First-principles data

Within DD-PBE0 on HSE06 geometries, a pair made of an O interstitial and Al-site Y in corundum (aluminum(III) oxide) (charge +2, spin 1, about C1 symmetry, nucleus: Al with 6 O at 1.80 to 2.04 Å, 3.19 Å from the atom with the most spin) is found to have a quadrupole coupling constant C_Q(²⁷Al) of -5.68 MHz and a spin-up minus spin-down electron count in the atom's Voronoi cell of 0.011 electrons. Within r2SCAN on HSE06 geometries, Al-site Os in aluminium nitride (charge -1, spin 1, about C3v symmetry, nucleus: Al with 4 N at 1.82 to 1.90 Å, 3.14 Å from the atom with the most spin, mean of 6 alike) is found to have a quadrupole coupling constant C_Q(²⁷Al) of -5.32 MHz and a spin-up minus spin-down electron count in the atom's Voronoi cell of 0.028 electrons.